First-principles data

compound; space group; case; functional; mean nearest-neighbour distance [Å]; mean distance between the lead site and the 12 closest atoms [Å]
orthorhombic Pb₂SrTi₃O₉; Amm2; keeping the Ba₂SrTi₃O₉ lattice; r2SCAN meta-GGA; 2.015; 2.841